Computed values

Compound & Space group & System & Method & Result \\
\hline
BaIn$_2$ & Imma & - & r²SCAN & ρ$_{ph}$(300 K) along the best-conducting direction (r2SCAN) 30.86 μΩ cm; ratio of the largest to the smallest principal resistivity calculated with r2SCAN 2.23; electrical resistivity due to phonon scattering at 77 K, calculated with Ziman's formula and the r2SCAN functional 9.60 μΩ cm; temperature coefficient of resistivity (TCR) due to electron-phonon scattering at 300 K, calculated with r2SCAN 0.343 % per K; Drude mean free time of electrons at 300 K from the r2SCAN functional 23.2 fs; r2SCAN plasma frequency 2.16 eV \\
trigonal MoO$_4$Tl$_2$ & - & - & G0W0@r²SCAN (with r²SCAN's spin-orbit coupling added) & theoretical direct bandgap E$_g$,dir (G0W0 with SOC) 4.94 eV; theoretical E$_g$,dir − E$_g$ (G0W0+SOC) 0.17 eV \\
PbP2O7 & P212121 & compare: mixture & GGA-PBEsol & volume calculated with the PBEsol functional 14.19 Å³ per atom; PBEsol formation energy -1.791 eV per atom \\
MgIn3 & Pm-3m & - & r²SCAN & magnetic moment 0.00 μB per atom \\